Nb<sub>2</sub>Co<sub>2</sub>Al (Immm) / GGA-PBEsol / lowest optical-branch frequency at the BZ center (negative for an imaginary mode): 115.8 cm-1
TiPt<sub>2</sub>Al (P4/mmm), (001) plane strained biaxially by -3%, remaining dimensions unchanged / rev-vdW-DF2 / lowest optical-branch frequency at the BZ center (negative for an imaginary mode): 87.47 cm-1